Computed values

## Ta GB diffusion in fcc Rh (along the Σ7 (321)[-111] symmetric tilt GB)
r²SCAN results
remark: this method missed its lab check
segregation energy from its most stable site in bulk Rh (negative if bound): -0.06 eV

## diffusion of Ir along the coincidence interface between Rh(111) and Ti-terminated TiN(111), 16:13 surface unit cells, twist angle 13.9°, in-plane strain in TiN of -0.4% and -0.4%
RPBE results
remark: the same calculation in r2SCAN missed its lab check; an idealized interface; metastable, as the host can rebuild around the defect
segregation energy from its most stable site in bulk Rh (negative if bound): -0.06 eV